Computed values

When the In_Al defect in ordered Sc₀.₁₂₅Al₀.₈₇₅N (Cm, #8) (ordered-alloy cell, site 2a, N coordination number 4, mean interatomic distance to these N atoms 1.91 Å) is calculated with hybrid DFT (HSE06) (remark: this charge state isn't settled), the d_min(In–N), q = -2 is 2.20 Å and the In off-site displacement, q = -2 is 0.17 Å. When the In_Y defect in YAl₃N₄ (Cm, #8) (ordered alloy) is calculated with DFT (r2SCAN), the d_min(In–N), q = 0 is 2.08 Å and the In off-site displacement, q = 0 is 0.05 Å.